clean (111) surface of copper, surface Cu atom (bonded to 9 Cu, and to O of the adsorbate; 0.1 Å above the adsorbate-free surface's top heavy atom) beside intact adsorbed acetic acid, adsorbed at an areal density of 1.14/nm²; PBEsol ΔSCF on r²SCAN+rVV10 geometries; core-level Cu 2p3/2 binding energy (from the Fermi level, calibrated to one measured line): 932.46 eV; core-level Cu 2p3/2 binding-energy shift (relative to the substrate's own line): -0.35 eV